SrNb3Br9 (P-1) / r²SCAN / total magnetic moment per atom 0.00 μB per atom